Crystal  System  Method  Remark  Harmonic frequency [cm⁻¹]
hydroxylated α-cristobalite SiO2(101) (single silanols, 4.9 OH/nm²)  band of the antisymmetric Si-O stretch of O bonded to La and two Si (one mode per cell) at the reacting site after the step La-O-H* + Hf(NMe2)4 → La-O-Hf(NMe2)3* + HNMe2 (earlier: LaCp3 binds at O-H and loses Cp as CpH, then H2O replaces the grafted group's Cp with OH, releasing CpH (twice)), 1.6 nm² supercell  rev-vdW-DF2  such values missed their lab check in r2SCAN+rVV10; other bonds also changed, which the equation doesn't show; the product may have lower forms  1030